cubic Li3VO4 (lithium orthovanadate) (#215), gap: G0W0 by the Bethe-Salpeter equation (on r²SCAN's bands) => binding energy of the lowest singlet exciton by the Bethe-Salpeter equation 4.038 eV, height of the first bright exciton above the lowest singlet 340 meV, total oscillator strength of the first bright exciton 0.60 per nm³, best-polarised oscillator strength of the first bright exciton 0.6 per nm³, height of the lowest singlet exciton above the lowest triplet 400.9 meV